DFT results

BEEF-vdW gives a Tl2WBr6(101) slab in I4/m, No. 87 (11.7 Å thick layer) a work function of 4.81 eV.

PBEsol predicts that Al substituting for Ga in Fr2RbGaF6 in Fm-3m (1 in 4) has a ΔE_sub of -3.49 eV.

HSE12 gives FrRb3Se2 in P-4m2, No. 115 a calculated largest eigenvalue gap in the neighborhood of the Fermi level of 2.630 eV and a calculated energy separation between the highest filled and lowest empty states of 2.630 eV.

SevenNet-l3i5 (machine-learned potential) gives neutral antimony on the indium site (Sb_In) (site 3 of 4) in In3As2Sb in Pmm2, No. 25 (24-atom cell, chemical potentials of the pure elements) a defect formation enthalpy ΔHf of 1.21 eV.